compound; symmetry; functional; remark; heat of formation [eV atom⁻¹]
CaV3O8; C2/m, no. 12; r2SCAN meta-GGA; -; -2.75
SrPt2In2; P2_1/m, no. 11; SOGGA11; doubtful: it includes the strain energy of another functional's geometry; -0.69
La8Ag6CuAu; I4/mmm; r2SCAN meta-GGA; -; -0.33
La2MnReIn10; I4/mmm, no. 139; DFT (PBEsol); -; -0.18
Ta4W4Mo3; C2/m; DFT (PBEsol); -; -0.09
Sr4AuGa; P4/mmm, no. 123; DFT (PBEsol); -; -0.38
K3ScF6; C2/m, no. 12; PET-MAD-S 1.6 (machine-learned potential); -; -3.59
Fe8Sn; I4/mmm, no. 139; HSE06 hybrid DFT; doubtful: it includes the strain energy of another functional's geometry; 0.51